Calculated properties

Mg3HfZr2N6 (space group C2/m) was studied in r2SCAN meta-GGA, where its rms atomic displacement of magnesium per Cartesian direction at 298 K equals 0.074 Å, its rms atomic displacement of hafnium per Cartesian direction at 298 K equals 0.055 Å, its rms atomic displacement of zirconium per Cartesian direction at 298 K equals 0.056 Å and its rms atomic displacement of nitrogen per Cartesian direction at 298 K equals 0.062 Å. Gd3SbO3 (space group C2/m) was studied in r2SCAN meta-GGA, where its rms atomic displacement of gadolinium per Cartesian direction at 298 K equals 0.077 Å, its rms atomic displacement of antimony per Cartesian direction at 298 K equals 0.084 Å and its rms atomic displacement of oxygen per Cartesian direction at 298 K equals 0.089 Å. Within r2SCAN meta-GGA, CsCl-type potassium fluoride is found to have an rms atomic displacement of potassium per Cartesian direction at 298 K of 0.130 Å and an rms atomic displacement of fluorine per Cartesian direction at 298 K of 0.128 Å. ζ-Fe2N-type ditungsten carbide was studied in r2SCAN meta-GGA, where its rms atomic displacement of tungsten per Cartesian direction at 298 K equals 0.052 Å and its rms atomic displacement of carbon per Cartesian direction at 298 K equals 0.059 Å. tetragonal CeFe2Si2 (space group #139) was studied in r2SCAN meta-GGA, where its rms atomic displacement of cerium per Cartesian direction at 298 K equals 0.067 Å, its rms atomic displacement of iron per Cartesian direction at 298 K equals 0.077 Å and its rms atomic displacement of silicon per Cartesian direction at 298 K equals 0.074 Å. Within r2SCAN+rVV10, tetragonal Ba2WS5 (space group #107) is found to have an rms atomic displacement of barium per Cartesian direction at 298 K of 0.120 Å, an rms atomic displacement of tungsten per Cartesian direction at 298 K of 0.100 Å and an rms atomic displacement of sulfur per Cartesian direction at 298 K of 0.117 Å. Within r2SCAN+U, orthorhombic neodymium chromite is found to have an rms atomic displacement of neodymium per Cartesian direction at 298 K of 0.065 Å, an rms atomic displacement of chromium per Cartesian direction at 298 K of 0.053 Å and an rms atomic displacement of oxygen per Cartesian direction at 298 K of 0.073 Å. Within r2SCAN meta-GGA, cubic SrSc2O4 (strontium scandate) (space group #227) is found to have an rms atomic displacement of strontium per Cartesian direction at 298 K of 0.080 Å, an rms atomic displacement of scandium per Cartesian direction at 298 K of 0.073 Å and an rms atomic displacement of oxygen per Cartesian direction at 298 K of 0.084 Å. BaSrFe4O8 (space group P-31m) was studied in r2SCAN+U, where its rms atomic displacement of barium per Cartesian direction at 298 K equals 0.119 Å, its rms atomic displacement of strontium per Cartesian direction at 298 K equals 0.088 Å, its rms atomic displacement of iron per Cartesian direction at 298 K equals 0.082 Å and its rms atomic displacement of oxygen per Cartesian direction at 298 K equals 0.115 Å. Within r2SCAN meta-GGA, orthorhombic LaGaOSe2 (space group #29) is found to have an rms atomic displacement of lanthanum per Cartesian direction at 298 K of 0.080 Å, an rms atomic displacement of gallium per Cartesian direction at 298 K of 0.099 Å, an rms atomic displacement of oxygen per Cartesian direction at 298 K of 0.088 Å and an rms atomic displacement of selenium per Cartesian direction at 298 K of 0.098 Å. Within r2SCAN meta-GGA, orthorhombic Ba4AgAuO6 (space group #63) is found to have an rms atomic displacement of silver per Cartesian direction at 298 K of 0.089 Å, an rms atomic displacement of barium per Cartesian direction at 298 K of 0.091 Å, an rms atomic displacement of gold per Cartesian direction at 298 K of 0.075 Å and an rms atomic displacement of oxygen per Cartesian direction at 298 K of 0.105 Å. V2SiO5 (space group Fddd) was studied in r2SCAN+U, where its rms atomic displacement of vanadium per Cartesian direction at 298 K equals 0.063 Å, its rms atomic displacement of silicon per Cartesian direction at 298 K equals 0.060 Å and its rms atomic displacement of oxygen per Cartesian direction at 298 K equals 0.084 Å. C12H24INaO6 (space group R-3) was studied in r2SCAN+rVV10, where its rms atomic displacement of sodium per Cartesian direction at 298 K equals 0.128 Å, its rms atomic displacement of hydrogen per Cartesian direction at 298 K equals 0.224 Å, its rms atomic displacement of carbon per Cartesian direction at 298 K equals 0.167 Å, its rms atomic displacement of oxygen per Cartesian direction at 298 K equals 0.165 Å and its rms atomic displacement of iodine per Cartesian direction at 298 K equals 0.229 Å. Within r2SCAN meta-GGA, triclinic NaCuZr2F11 (space group #2) is found to have an rms atomic displacement of sodium per Cartesian direction at 298 K of 0.163 Å, an rms atomic displacement of copper per Cartesian direction at 298 K of 0.094 Å, an rms atomic displacement of zirconium per Cartesian direction at 298 K of 0.084 Å and an rms atomic displacement of fluorine per Cartesian direction at 298 K of 0.152 Å. Within r2SCAN meta-GGA, monoclinic K2(OH)Br (space group #11) is found to have an rms atomic displacement of potassium per Cartesian direction at 298 K of 0.157 Å, an rms atomic displacement of oxygen per Cartesian direction at 298 K of 0.154 Å, an rms atomic displacement of hydrogen per Cartesian direction at 298 K of 0.216 Å and an rms atomic displacement of bromine per Cartesian direction at 298 K of 0.160 Å. rhombohedral MgCdS2 (space group #160) was studied in r2SCAN meta-GGA, where its rms atomic displacement of magnesium per Cartesian direction at 298 K equals 0.118 Å, its rms atomic displacement of cadmium per Cartesian direction at 298 K equals 0.130 Å and its rms atomic displacement of sulfur per Cartesian direction at 298 K equals 0.114 Å. Within r2SCAN meta-GGA, double perovskite LiSm2OsO6 is found to have an rms atomic displacement of lithium per Cartesian direction at 298 K of 0.122 Å, an rms atomic displacement of samarium per Cartesian direction at 298 K of 0.072 Å, an rms atomic displacement of osmium per Cartesian direction at 298 K of 0.058 Å and an rms atomic displacement of oxygen per Cartesian direction at 298 K of 0.081 Å. orthorhombic ScPdGa (space group #62) was studied in r2SCAN meta-GGA, where its rms atomic displacement of scandium per Cartesian direction at 298 K equals 0.097 Å, its rms atomic displacement of palladium per Cartesian direction at 298 K equals 0.098 Å and its rms atomic displacement of gallium per Cartesian direction at 298 K equals 0.107 Å. L10 MnPd was studied in r2SCAN meta-GGA, where its rms atomic displacement of manganese per Cartesian direction at 298 K equals 0.073 Å and its rms atomic displacement of palladium per Cartesian direction at 298 K equals 0.069 Å. Within r2SCAN meta-GGA, ZnRu2O6 (space group P321) is found to have an rms atomic displacement of zinc per Cartesian direction at 298 K of 0.072 Å, an rms atomic displacement of ruthenium per Cartesian direction at 298 K of 0.050 Å and an rms atomic displacement of oxygen per Cartesian direction at 298 K of 0.069 Å. Within r2SCAN meta-GGA, orthorhombic ErCuS2 (space group #62) is found to have an rms atomic displacement of erbium per Cartesian direction at 298 K of 0.088 Å, an rms atomic displacement of copper per Cartesian direction at 298 K of 0.129 Å and an rms atomic displacement of sulfur per Cartesian direction at 298 K of 0.091 Å. Within r2SCAN meta-GGA, monoclinic Bi3InMo2O12 (space group #15) is found to have an rms atomic displacement of bismuth per Cartesian direction at 298 K of 0.087 Å, an rms atomic displacement of indium per Cartesian direction at 298 K of 0.080 Å, an rms atomic displacement of molybdenum per Cartesian direction at 298 K of 0.088 Å and an rms atomic displacement of oxygen per Cartesian direction at 298 K of 0.109 Å. Within r2SCAN meta-GGA, ZnPdScO4 (space group C2/c) is found to have an rms atomic displacement of zinc per Cartesian direction at 298 K of 0.078 Å, an rms atomic displacement of palladium per Cartesian direction at 298 K of 0.062 Å, an rms atomic displacement of scandium per Cartesian direction at 298 K of 0.073 Å and an rms atomic displacement of oxygen per Cartesian direction at 298 K of 0.077 Å. monoclinic CdC2O4 (cadmium oxalate) (space group #14) was studied in r2SCAN meta-GGA, where its rms atomic displacement of cadmium per Cartesian direction at 298 K equals 0.106 Å, its rms atomic displacement of carbon per Cartesian direction at 298 K equals 0.095 Å and its rms atomic displacement of oxygen per Cartesian direction at 298 K equals 0.115 Å. MgZnCoF6 (space group P-31c) was studied in r2SCAN+U, where its rms atomic displacement of magnesium per Cartesian direction at 298 K equals 0.079 Å, its rms atomic displacement of zinc per Cartesian direction at 298 K equals 0.084 Å, its rms atomic displacement of cobalt per Cartesian direction at 298 K equals 0.082 Å and its rms atomic displacement of fluorine per Cartesian direction at 298 K equals 0.095 Å. orthorhombic Ca3Al2As4 (space group #58) was studied in r2SCAN meta-GGA, where its rms atomic displacement of calcium per Cartesian direction at 298 K equals 0.108 Å, its rms atomic displacement of aluminum per Cartesian direction at 298 K equals 0.091 Å and its rms atomic displacement of arsenic per Cartesian direction at 298 K equals 0.090 Å. tetragonal AgIn3Sb2Te2 (space group #115) was studied in r2SCAN+rVV10, where its rms atomic displacement of silver per Cartesian direction at 298 K equals 0.187 Å, its rms atomic displacement of indium per Cartesian direction at 298 K equals 0.131 Å, its rms atomic displacement of antimony per Cartesian direction at 298 K equals 0.120 Å and its rms atomic displacement of tellurium per Cartesian direction at 298 K equals 0.134 Å. double perovskite Ba2ScTaO6 was studied in r2SCAN meta-GGA, where its rms atomic displacement of barium per Cartesian direction at 298 K equals 0.076 Å, its rms atomic displacement of scandium per Cartesian direction at 298 K equals 0.061 Å, its rms atomic displacement of tantalum per Cartesian direction at 298 K equals 0.052 Å and its rms atomic displacement of oxygen per Cartesian direction at 298 K equals 0.084 Å. rhombohedral Ag6TeO6 (silver orthotellurate) (space group #148) was studied in r2SCAN meta-GGA, where its rms atomic displacement of silver per Cartesian direction at 298 K equals 0.165 Å, its rms atomic displacement of tellurium per Cartesian direction at 298 K equals 0.113 Å and its rms atomic displacement of oxygen per Cartesian direction at 298 K equals 0.135 Å. monoclinic ThPo2Br2 (space group #12) was studied in r2SCAN+rVV10, where its rms atomic displacement of thorium per Cartesian direction at 298 K equals 0.123 Å, its rms atomic displacement of polonium per Cartesian direction at 298 K equals 0.136 Å and its rms atomic displacement of bromine per Cartesian direction at 298 K equals 0.151 Å. monoclinic La2MoSiO8 (space group #14) was studied in r2SCAN meta-GGA, where its rms atomic displacement of lanthanum per Cartesian direction at 298 K equals 0.078 Å, its rms atomic displacement of molybdenum per Cartesian direction at 298 K equals 0.079 Å, its rms atomic displacement of silicon per Cartesian direction at 298 K equals 0.070 Å and its rms atomic displacement of oxygen per Cartesian direction at 298 K equals 0.100 Å. Within r2SCAN meta-GGA, monoclinic La2ScAlO6 (space group #14) is found to have an rms atomic displacement of lanthanum per Cartesian direction at 298 K of 0.070 Å, an rms atomic displacement of scandium per Cartesian direction at 298 K of 0.059 Å, an rms atomic displacement of aluminum per Cartesian direction at 298 K of 0.058 Å and an rms atomic displacement of oxygen per Cartesian direction at 298 K of 0.080 Å.